Calculated properties

PBE+D3 predicts that Al$_{2}$GaInO$_{6}$ (space group No. 146) (remark: doubtful: it includes the strain energy of another functional's geometry) has an energy of mixing from InAlO3 and GaAlO3 in the R32 structure of 4.865 meV/atom.